Computed values

crystal; space group; functional; remark; total magnetic moment per atom [Bohr magnetons per atom]
As5O6F3; R3; PBE; -; 0.00
Pt8B7; Cm; PBE; -; 0.00
BeB2C2; Pmc21; r2SCAN; -; 0.00
sodium zinc antimonide; Pnma; PBE; -; 0.00
Cs2CaThO4; Pnnm; r2SCAN; -; 0.00
Mg3Ni2Al2O8; C2/m; r2SCAN+U; -; 0.00
rubidium lead trichloride; Pnma; r2SCAN+rVV10; -; 0.00
Zn3CrS4; I222; r2SCAN+rVV10; the magnetic order is undecided; 0.50
CsRb6GdO5; R3; PBE; -; 0.54
Ca2TiReO6; P21/m; r2SCAN; -; 0.00
Th2(Te2O6)(SO4)2; P21/c; r2SCAN; -; 0.00
Fe3V2O8; C2/m; r2SCAN; -; 0.92
germanium; R-3m; r2SCAN; -; 0.00
Rb2MnH5; P4/mmm; r2SCAN; -; 0.00
caesium permanganate; Pnma; r2SCAN; -; 0.00
BaMg4PbSb2; P4/mmm; HSEsol; -; 0.00
LaGaGe; P3m1; r2SCAN; -; 0.00
L12 TmTl3; -; PBE; 4f moments left out; 0.00
AgCoCrF7; Cc; r2SCAN+rVV10; -; 0.00
Fe4SiO5(PO4)F; I-4m2; r2SCAN+U; -; 0.00
Na2PbCdS4; I-4; r2SCAN; -; 0.00
YWO4Br; C2/m; r2SCAN; -; 0.00
RbTeF5; I4mm; PBE0; -; 0.00
Na2Ni3RuO8; C2/m; r2SCAN+U; the magnetic order is undecided; 0.00